Formula, Case, Method, Remark, Result
"H at an interstitial site in low-density amorphous InGaZnO4, ρ = 5.53 g cm⁻³", "q = -1, d(H–In) = 1.84 Å, 2.22 Å, d_min(H···O) = 2.64 Å", r²SCAN, a learned potential made the glass; this method's wavenumbers just missed their lab check, highest H vibrational frequency in the harmonic approximation 1412 cm^-1; net atomic charge of H from Bader analysis -0.46 e
solid Cu(C15H21N2)2 (C15H21N2 has SMILES CN=C(C=C(C)[N-]CC(C)C)c1ccccc1), "molecular crystal, sp. gr. C2/c, Z(primitive) = 2", r2SCAN+rVV10//rev-vdW-DF2, the same calculation in rev-vdW-DF2 missed its lab check on differences between like compounds, static sublimation energy without vibrational contributions 186.3 kJ mol⁻¹; molar enthalpy of sublimation at T = 298 K 179.7 kJ mol⁻¹
bare Ir(111), "Si atom (in SiH; bonded to H, and to 3 Ir of the surface) of the adsorbed product of the step SiH2Cl* → SiH2* + Cl* (earlier: SiH2Cl2 dissociates at its bond to Cl), coverage 0.98 per nm²", PBEsol ΔSCF on r2SCAN+rVV10 geometries, "its lab check passed, but had no case like this; one H had left the Si atom beforehand, which the equation doesn't show; the product may have lower forms", "Si 2p3/2 binding energy (referenced to the Fermi level, calibrated to one measured line) 99.63 eV"
isolated neutral F–Mo atom pair, "lowest-energy electronic solution found, vs. two non-interacting atoms", scalar-relativistic ωB97M-V, not checked against measurements, pair interaction energy at an interatomic distance of 1.1 Å 26.37 eV; pair interaction energy at an interatomic distance of 1.2 Å 14.40 eV; pair interaction energy at an interatomic distance of 1.3 Å 6.915 eV; pair interaction energy at an interatomic distance of 1.4 Å 2.340 eV; pair interaction energy at an interatomic distance of 1.5 Å -1.111 eV; pair interaction energy at an interatomic distance of 1.6 Å -3.156 eV
the gas-phase insertion MoO2Cl2 + SiF2 → MoO2(SiClF2)Cl, -, ωB97X-D3(BJ), "a species has a lower, rearranged form", molybdenum–chlorine distance across the broken bond in the product 3.72 angstrom; Mayer's bond order for the ruptured molybdenum-chlorine bond in the reaction product 0.05; Mo–Si internuclear separation for the product's new bond 2.54 angstrom; Mo–Si Mayer bond order in the product (new bond) 0.90; Si–Cl internuclear separation for the product's new bond 2.03 angstrom; Si–Cl Mayer bond order in the product (new bond) 1.22
non-crystalline In2O3, "In atom (neighbours O at 2.12, 2.16, 2.17, 2.20 and 2.33 Å; H at 1.90 Å; nearest metal In at 3.21 Å; 1.9 Å from the defect) at an O vacancy holding two H (charge 0; as two H on metals; the missing O was bonded to 4 In; nearest metals In at 2.0 Å, In at 2.2 Å, In at 2.3 Å, In at 2.6 Å and In at 3.7 Å)", HSE06 ΔSCF on r2SCAN geometries, not checked against measurements; a learned potential made the glass, ΔBE(In 3d) relative to the In mean in the defect-free film 0.13 eV
polar orthorhombic ZrO2 (space group 29) with cation-site Ga at 6.25% and compensating O vacancies on 1.56% of the O sublattice, "unstressed, disorder represented by a single Zr30Ga2O63 quasirandom cell", r2SCAN+rVV10, not checked against measurements, bulk modulus (Voigt–Reuss–Hill average) 198 GPa; Hill-averaged shear modulus 90 GPa
"atomic F adsorbed on hydroxylated anatase TiO2(001), with 4.7 terminal OH per nm²", surface concentration 0.78E14 cm-2, ωB97M-V//r2SCAN+rVV10, not checked against measurements; the real surface's reconstruction is left out, ΔE_ads (negative means binding) -1.74 eV; binding energy relative to ½ F2 (negative = more stable than ½ F2) -0.92 eV
amorphous In-Zn-O with In:Zn = 1:3, "O atom (bonded to 1 In and 3 Zn; 3.59 Å from the defect) at interstitial H (charge -1; as a hydroxyl; nearest metals Zn at 2.4 Å, Zn at 2.4 Å, In at 2.5 Å, In at 2.6 Å and Zn at 3.4 Å)", r²SCAN, "such values missed their lab check; a learned potential made the glass; it may ionize in a larger cell; metals trap two of the electrons, and in HSE06 such forms are almost never as stable as charge +1", NQCC C_Q for ¹⁷O -2.85 MHz; EFG asymmetry parameter η 0.81
"methylated amorphous SiO2 (a model of SiOCH), with 2.8 Si-CH3 and 1.4 OH per nm²", "reaction O-H* + SiH2(NEt2)2 → O-SiH(NEt2)2* + H2 (SiH2(NEt2)2 = bis(diethylamino)silane), 1.45 nm² cell", ωB97M-V//r2SCAN+rVV10, not checked against measurements; one patch of a glass that a learned potential made; the slab may have a lower form, "ΔE, separated reactants → adsorbed products -1.99 eV; energy of the separated products relative to the separated reactants -1.91 eV; desorption energy E_des of the gas-phase product 0.08 eV"
reaction Ti(N(CH3)2)2(NH)Cl* → Ti(N(CH3)2)2(NH)* + Cl* on N/Ti-terminated TiN(100), -, RPBE//rev-vdW-DF2, -, activation barrier relative to the adsorbed reactant 0.87 eV
gaseous GaCl2(dmp), name: dichloro(3-dimethylaminopropyl)gallium, ωB97M-V//ωB97X-D3(BJ), -, carbon 2p content of the orbital vacated by vertical electron removal 47 %; chlorine 3p content of the orbital vacated by vertical electron removal 28 %; nitrogen 2p content of the orbital vacated by vertical electron removal 8 %; hydrogen 1s content of the orbital vacated by vertical electron removal 7 %; √⟨r²⟩ of the orbital emptied upon vertical ionization 2.2 angstrom